Calculated properties

According to r2SCAN, F on O's site in amorphous InGaZnO4 (cooled at 3 K/ps) (at an O site originally bonded to Ga at 1.84 Å, Ga at 1.86 Å, In at 2.20 Å) (remark: a learned potential made the glass; not checked against measurements; one site in one model) has a (+/-) defect level below the bottom of the conduction band of -0.79 eV.